| Formula | Case | Theory | Remark | Result |
|---|---|---|---|---|
| NH₂/NH-terminated amorphous Si₃N₄ (4.3 NH₂/nm², 4.3 NH/nm²) | reaction N-H* + Mo(MeCp)(CO)2(NO) → N-Mo(CO)2(NO)* + MeCpH (Mo(MeCp)(CO)2(NO) = dicarbonyl(methylcyclopentadienyl)(nitrosyl)molybdenum) at a full inhibitor layer of acetylacetone (enol) (bound by Hacac + NH2* → C5H7O2* + NH3; 3.4 per nm²), less one molecule per cell,, slab cell with a surface area of 1.16 nm² | r2SCAN+rVV10 | an unconfirmed saddle; one patch of a glass that a learned potential made; the slab has a lower form | Bader charge of the reacting N atom at the transition state -1.63 e; Bader charge of the reacting H atom at the transition state 0.34 e; Bader charge of the reacting Mo atom at the transition state 1.73 e; Bader charge of the reacting C atom at the transition state -0.18 e |
| bare Ru(0001) slab | reaction [C6H17N2Si]* + CoCp(CO)2 → [C6H17N2Si]Co(C5H5)(CO)* + CO (CoCp(CO)2 = dicarbonyl(cyclopentadienyl)cobalt) at a full inhibitor layer of bis(dimethylamino)dimethylsilane (bound by SiMe2(NMe2)2 → SiC6H17N2* + ½ H2; 1.9 per nm²), slab cell with a surface area of 1.57 nm² | r2SCAN+rVV10 | its electronic state is in doubt | Bader charge of the reacting N atom at the transition state -1.42 e; Bader charge of the reacting Co atom at the transition state 0.86 e; Bader charge of the reacting C atom at the transition state 1.04 e |